Simulation summary

crystal & system & theory & remark & result \\
\hline
Si(110) with a monolayer of H (one on each outermost Si atom) & etch step (*Si)(*SiH)SiF2 + HF(g) → (*Si)SiF3 + *SiH2 (HF breaking the Si-Si chain bond; once the site has reacted with 1 HF), lateral cell size: 1.25 nm² & HSE06-D3(BJ)//r2SCAN+rVV10 & r2SCAN+rVV10 missed its lab check on barriers & ΔE‡ relative to the adsorbed reactants 1.41 eV; barrier height relative to the separated reactants 1.16 eV; backward activation energy E$_a$,b 1.72 eV \\
formation of RhHClI(CO) from RhCl(CO) and HI by gas-phase oxidative addition & - & r2SCAN-D4//ωB97X-D3(BJ) & the same calculation in ωB97M-V missed its lab check on activation energies & activation enthalpy ΔH‡ at 298 K for the singlet pathway from isolated reactants -57.3 kJ/mol \\